{"compound": "TiO2 in the rutile structure with Mg on 1 of the Ti sites and 1 O site left vacant in 8 formula units", "system": "lowest arrangement found, (110) film clamped to the lattice of MoO2, space group P1, the ideal rutile cell's axes a ≤ b", "method": "r²SCAN+rVV10", "remark": "not checked against measurements; for one orientation of the dopants", "a-axis length [Å]": 4.775, "lattice parameter b [Å]": 4.786, "unit-cell dimension c [Å]": 2.781, "formula unit volume Vfu [Å³]": 31.78, "greatest deviation of any interaxial angle from 90° [deg]": 0.1}
{"compound": "polar orthorhombic HfO2 (space group 29) with cation-site Sr at 3.12% and compensating O vacancies on 1.56% of the O sublattice", "system": "(111) film at -2% biaxial strain, one quasi-random Hf31SrO63 cell, uniform polarization reversal with the polar and spacer layers swapping roles", "method": "r2SCAN", "remark": "not checked against measurements", "energy barrier for polarization reversal [meV per formula unit]": 58.6, "energy of the switched state referenced to the as-built state, dopants staying on the same sites [meV per formula unit]": 31.2, "spontaneous polarization Ps (half the switched charge along c) [μC cm⁻²]": 50.4}